Calculated properties

Formula & Space group & Method & Result \\
\hline
Mg5Au3 & P63/mcm & r2SCAN & N(E$_F$) with SOC 0.36 per eV per atom \\
orthorhombic K$_2$Li$_4$BiSb (potassium lithium bismuth antimonide) & Pmm2 & r2SCAN+rVV10 & Bader partial charge averaged over K sites 0.74 e; Bader partial charge averaged over Li sites 0.85 e; Bader partial charge averaged over Bi sites -2.42 e; Bader partial charge averaged over Sb sites -2.47 e \\